## Ca8Pt5Au (I-4)
rev-vdW-DF2 results
density of states within about 0.4 eV of the Fermi energy: 0.392 states/eV per atom

## Ca2AgO6I (R3)
hybrid DFT (HSE06) results
remark: doubtful
calculated widest gap in the density of states around EF: 2.881 eV